Simulation summary

When MnCo2Zn (Imm2) is calculated with r2SCAN, the average QTAIM charge of Mn is 0.48 e, the average QTAIM charge of Co is -0.23 e and the average QTAIM charge of Zn is -0.03 e.

When La8PdAl2 (C2/m) is calculated with r2SCAN, the average QTAIM charge of La is 0.66 e, the average QTAIM charge of Pd is -1.98 e and the average QTAIM charge of Al is -1.65 e.

We ran r2SCAN+U on BaMnFeF7 (P2_1/c) and found that its average QTAIM charge of Ba is 1.77 e, its average QTAIM charge of Mn is 1.68 e, its average QTAIM charge of Fe is 2.11 e and its average QTAIM charge of F is -0.79 e.

We ran r2SCAN+rVV10 on CeAg3Br7 (Cm) and found that its average QTAIM charge of Ag is 0.54 e, its average QTAIM charge of Ce is 2.04 e and its average QTAIM charge of Br is -0.52 e.